First-principles data

| Formula | Symmetry | System | Theory | Remark | Magnetic moment per atom [μB/atom] |
|---|---|---|---|---|---|
| tetragonal MnCoGa | I4mm | - | HSEsol | - | 1.7 |
| MoMnAs | - | thin film exposing the (110) face, ca. 8 Å thick, in the ordered crystal's own setting | r²SCAN | doubtful | 0.3 |
| rhombohedral Ca2MnI6 | R-3 | 2D slab, 2-layer-thick film | PBEsol+SOC | - | 0.6 |
| Rb2MnCu2Te4 | - | thin film exposing the (110) face, ca. 8 Å thick, in the ordered crystal's own setting | SOGGA | - | 0.3 |
| tetragonal MnPt4Ni4 | I4/mmm | - | r²SCAN | - | 0.9 |
| orthorhombic VNbO4 | Cmm2 | - | optB88-vdW | - | 0.3 |
| tetragonal CoCu5Al | I4mm | - | r²SCAN | - | 0.3 |
| tetragonal ScTiCo8Au2 | P-4m2 | - | r²SCAN | doubtful | 1.0 |
| monoclinic KSmPdO3 | C2/m | - | r²SCAN | - | 0.8 |
| tetragonal VFePtPd (100) | I-4m2 | 5.6 Å thick film | PBEsol | doubtful | 0.3 |
| tetragonal MnCo4 | I4/m | - | r2SCAN+rVV10 | - | 2.1 |
| trigonal MnS2O6F2 | P-3 | - | HISS | - | 0.5 |